Calculated properties

Task: estimate the r²SCAN+rVV10 result for bis(dimethylamino)dimethylsilane adsorbed on bare Pt(111) (1.07 nm² cell) (remark: its electronic state is in doubt).
Answer: shortest adsorbate–surface N–Pt distance (N of the adsorbate, Pt of the surface) 2.23 Å, Δd_max(Si–N)/d0 upon adsorption 5 % and net QTAIM (Bader) charge of the adsorbed species 0.39 e